According to ωB97M-V//ωB97X-D3(BJ), the pre-reactive complex for gas-phase ligand exchange between Ta(CH₃)₂I₃ and Al(CH₃)₃ to form Ta(CH₃)₃I₂ and Al(CH₃)₂I (in the singlet electronic state) (remark: not checked against measurements) has an enthalpy at 298 K relative to the separated reactants of -30.8 kJ/mol.
At the r²SCAN+rVV10 level, the band of the symmetric In-C stretch of CH3 bonded to In (one mode per cell) at the reacting site after the step InMe3 → InMe2* + Me* on clean Ru(0001) (1.0 nm² surface cell) (remark: such values missed their lab check in r2SCAN+rVV10; the product may have lower forms) shows a harmonic wavenumber of 457 cm-1 and a harmonic wavenumber with D in place of H of 420 cm-1.